triclinic Ba2LiAgHfS5 (P-1) | r2SCAN meta-GGA (remark: doubtful: it includes the strain energy of another functional's geometry) | excess enthalpy over a mechanical mixture of C2/m Ba2Li2HfS5 and C2/m Ba2Ag2HfS5: 2.641 meV per atom